| Compound | Space group | Case | Method | Remark | Result |
|---|---|---|---|---|---|
| trigonal SnCd2Se2Te | P3m1 | As(Se) defect (next to 3 Cd and 3 Sn), site fraction 1/8 | PBEsol | - | substitution energy 0.9 eV |
| trigonal Ag3LiCd2 | P-3m1 | - | PBE+D3(BJ) | doubtful: it includes the strain energy of another functional's geometry | formation energy -0.1 eV per atom |
| trigonal CoAu3Cu2Sn6 (10-10) | P-3m1 | 3.6 Å thick | vdW-DF-cx | - | density of states within about 0.2 eV of the Fermi level 0.678 states/eV per atom |
| trigonal InGa3Te2S2 | P3m1 | H(i) (q = 0) defect, supercell of 32 atoms | r2SCAN+D3(BJ) | - | largest shift of a host atom 0.649 Å |
| MoTe2 | - | neutral Mo-on-Te antisite in a sheet, 36-atom cell, Mo-rich | PBEsol | - | formation energy 3.9 eV |
| monoclinic In2Al3As5 | Cm | - | PBEsol+D3(BJ) | - | computed widest gap near the Fermi level 0.703 eV; computed gap between filled and empty levels 0.703 eV |
| orthorhombic CaCdPCl | Pmm2 | S(Cl) defect, 12.5% S doping | PBE | - | lattice constant a 4.369 Å; lattice constant b 5.223 Å; lattice constant c 4.227 Å; mean distance from the doped site to its 2 nearest neighbours 2.651 Å; change in volume per atom -0.672 % |
| rhombohedral In2PSb | R3m | - | PBE | doubtful | density of states within about 0.2 eV of the Fermi level 0.047 states/eV per atom |